DFT results

At the RPBE on r2SCAN geometries level, calcium incorporated on the silicon sublattice (CaSi) in Ti5Si3 (P63/mcm) (element-rich limits at μi = μi(pure element) or where a vacancy formation energy reaches zero, other compounds neglected) (remark: not checked against measurements) shows a solution energy of Ca under Ti-rich conditions, relative to bulk Ca of 4.03 eV and a solution energy of Ca under Si-rich conditions, relative to bulk Ca of 6.03 eV. At the r2SCAN+rVV10 on r2SCAN geometries level, an extra Ti atom in silicon-rich hydrogenated amorphous silicon nitride (SiN:H) with 13% H (charge +4, Fermi level at mid-gap, mean over cells' lowest sites) (remark: not checked against measurements; the glass is a bond-switching model; charge or spin leaves the guest in some cells; an electronic state is unsure; the guest binds to a flaw of the glass in some cells) shows a heat of solution relative to bulk Ti of 5.91 eV and a solution energy relative to an isolated Ti atom of 1.04 eV. At the optB86b-vdW on r2SCAN geometries level, vanadium incorporated on the molybdenum sublattice in Mo2N (I41/amd) (remark: not checked against measurements; the host's order may not be its lowest; the perfect host can distort, which makes this less sure) shows a dissolution energy of V with elemental bulk V and Mo as reference states of -1.06 eV. According to rev-vdW-DF2 on r2SCAN+rVV10 geometries, one CO molecule in amorphous-phase GeSe2 (at the minimum-energy site of one simulation cell, centre 3.41 Å from the closest atom of the guest-free glass, closest contact C···Se = 3.16 Å) (remark: not checked against measurements; a learned potential made the glass) has a solution energy (relative to the free gas, negative if bound) of -0.30 eV. At the PBEsol on r2SCAN geometries level, ruthenium incorporated on the boron sublattice (RuB) in TaB2 (P6/mmm) (remark: not checked against measurements) shows a dissolution energy of Ru with elemental bulk Ru and B as reference states of 2.44 eV. According to PBEsol on r2SCAN geometries, a single Ni impurity in organosilicate low-k glass (SiCOH) with one methyl group for each three Si (q = +1, midgap Fermi level, mean over the most stable site in each supercell) (remark: not checked against measurements; the glass is a bond-switching model) has a heat of solution relative to bulk Ni of 3.20 eV and a solution energy relative to an isolated Ni atom of -2.26 eV. At the RPBE on r2SCAN geometries level, Mn on C's site in W2C (P-31m) (the lowest of the inequivalent sites, rich limits set by the pure elements or spontaneous vacancies, ignoring other compounds) (remark: not checked against measurements) shows a solution energy of Mn under W-rich conditions, relative to bulk Mn of 3.43 eV and a solution energy of Mn under C-rich conditions, relative to bulk Mn of 3.53 eV. According to r2SCAN, an excess Ag atom dissolved in fluorosilicate glass (SiOF) at 7% F (q = +1, midgap Fermi level, mean over the most stable site in each supercell) (remark: not checked against measurements; the glass is a bond-switching model) has a heat of solution relative to bulk Ag of 1.72 eV and a solution energy relative to an isolated Ag atom of -1.15 eV.